Compound & Symmetry & Case & Functional & Substitution energy [eV] \\
\hline
ordered Hf$_{0.5}$Ti$_{0.5}$B$_2$ & P6/mmm, hexagonal & vanadium substituting for titanium, sublattice concentration 1/4 & r²SCAN & 1.22 \\
In3GaO6 & R3 & Cd substituting for Ga, 1 in 4 & MACE-MPA-0+D3(BJ) (machine-learned potential) & 2.80 \\